## MgZn4O5 in C2/m, monoclinic, -1% equibiaxial strain in (001)
DFT-r2SCAN results
mean electron effective mass: 0.25 electron masses

## Pb2TiSnO6 in P4mm, tetragonal
DFT (LDA) results
mean electron effective mass: 0.46 electron masses

## ScGaO3 in C2/m, -3% uniaxial strain along [100], other dimensions held
DFT-PBEsol results
mean electron effective mass: 0.44 electron masses

## rutile germania in P42/mnm, tetragonal, +3% [110]/[001] shear strain
DFT-PBE results
mean electron effective mass: 0.21 electron masses

## HfSiO4 in P-6m2, -4.5% biaxial strain in the (0001) plane, other dimensions held
AM05 results
mean electron effective mass: 0.69 electron masses

## SnSi7C8 in R3m
DFT-PBE results
mean electron effective mass: 0.44 electron masses

## LaLuS3 in C2/m, monoclinic
DFT-r2SCAN results
remark: doubtful
mean electron effective mass: 0.68 electron masses

## GeO in Cmce
r2SCAN+rVV10 results
mean electron effective mass: 0.39 electron masses

## TiSnS4 in P-3m1, trigonal
r2SCAN+rVV10 results
mean electron effective mass: 0.74 electron masses

## fluorite titania in Fm-3m, cubic
rSCAN results
mean electron effective mass: 0.82 electron masses
experiment: TiO2 (anatase, I41/amd): electron mass = 1 m_e (smallest effective mass, slightly oxygen-deficient)

## GeSi15 in Amm2, orthorhombic, +0.5% equibiaxial strain in (010)
revTPSS results
remark: doubtful
mean electron effective mass: 0.26 electron masses

## MgZnO2 in P3m1, trigonal
vdW-DF-cx results
mean electron effective mass: 0.29 electron masses

## SnSi2GeO8 in P-1, triclinic
DFT (LDA) results
mean electron effective mass: 0.33 electron masses

## GaAl3B2As6 in Cm, monoclinic, -1.5% biaxial strain parallel to (001), zero out-of-plane strain
DFT (LDA) results
mean electron effective mass: 0.24 electron masses

## InGaAlN3 in Imm2, orthorhombic, +2.4% equibiaxial strain in (001)
DFT-PBE results
mean electron effective mass: 0.13 electron masses

## InScN2 in P3m1
MS2 results
mean electron effective mass: 0.19 electron masses

## Ba2SnGeTe4, isolated sheet
DFT (LDA) results
mean electron effective mass: 0.31 electron masses

## indium monosulfide, isolated sheet
DFT-PBE results
mean electron effective mass: 0.40 electron masses

## silicon dioxide in P6222, hexagonal
mBJ results
mean electron effective mass: 0.57 electron masses
experiment: SiO2 (amorphous): electron mass = 0.5 m_e (film, tunnelling effective mass, thermally grown thin oxide, Fowler-Nordheim tunnelling)

## Cu3NbSe3S in R3m, rhombohedral, +1% equibiaxial strain in (11-20)
DFT-r2SCAN results
remark: doubtful
mean electron effective mass: 1.10 electron masses

## SrPbTi2O6 in P4/mmm, -3% uniaxial strain along [001]
WC results
remark: doubtful
mean electron effective mass: 0.61 electron masses

## Sn3SiC4 in P-43m, cubic
DFT-PBEsol results
mean electron effective mass: 0.46 electron masses

## Sr2TiN2I2 in I4/mmm, tetragonal, pressure: 10 GPa
DFT-PBEsol results
remark: doubtful: the gap is so narrow that the bands may be inverted
mean electron effective mass: 0.53 electron masses

## LiVF3 in R-3, rhombohedral, -1% equibiaxial strain in (0001)
WC results
remark: doubtful
mean electron effective mass: 4.72 electron masses